With DFT (r2SCAN), we obtain for LiAlSiS4 (I-4, no. 82) a formation energy per atom of -1.1 eV atom⁻¹.
With r2SCAN+rVV10, we obtain for RuN3Cl2 (P-1, no. 2) a formation energy per atom of -0.5 eV atom⁻¹.
With r2SCANh, we obtain for NiTa2O6 (Pbcn) a formation energy per atom of -2.8 eV atom⁻¹.
With DFT (r2SCAN), we obtain for scandium zirconate (Sc4Zr3O12) (P-1, no. 2) a formation energy per atom of -3.8 eV atom⁻¹.
With r2SCAN+rVV10, we obtain for AgCuZnGaSe4 (I-4, no. 82) a formation energy per atom of -0.5 eV atom⁻¹.
Calculations on tiemannite (mercury selenide) with vdW-DF3-opt2 yield a formation energy per atom of -0.1 eV atom⁻¹. Measurements on it find a formation enthalpy of -58.6 kJ/mol (sphalerite).
With r2SCAN+rVV10, we obtain for cubic inverse perovskite Ca3GeO a formation energy per atom of -1.8 eV atom⁻¹.
With r2SCAN+rVV10, we obtain for Ag2CdGeTe2Se2 (C2, no. 5) a formation energy per atom of -0.2 eV atom⁻¹.
Calculations on the Nb-Ni-Al compound Nb5NiAl2 (I4/mcm, no. 140) with DFT-PBEsol yield a formation energy per atom of -0.2 eV atom⁻¹.
Calculations on the potassium copper indium selenide K4CuIn5Se10 (C2, no. 5) with r2SCAN+rVV10 yield a formation energy per atom of -0.9 eV atom⁻¹.
Calculations on ordered LiIn1.75Al0.25GeSb (P2, no. 3) with r2SCAN+rVV10 yield a formation energy per atom of -0.3 eV atom⁻¹.
With DFT (r2SCAN), we obtain for zinc-blende aluminum phosphide a formation energy per atom of -0.8 eV atom⁻¹. In the lab, it shows a formation enthalpy of -167 kJ/mol (zinc blende, 298 K).
With r2SCAN+U, we obtain for the copper beryllium aluminum oxide CuBe2AlO4 (R-3m, no. 166) a formation energy per atom of -2.7 eV atom⁻¹.
Calculations on Co2Al2GeO8 (C2/m, no. 12) with r2SCAN+U yield a formation energy per atom of -2.2 eV atom⁻¹.
With hybrid DFT (HSE06), we obtain for Te5S (C2) a formation energy per atom of 0.0 eV atom⁻¹.
Calculations on the scandium hafnium titanium nitride ScHf2TiN4 (Cmmm, no. 65) with DFT-PBEsol yield a formation energy per atom of -2.0 eV atom⁻¹.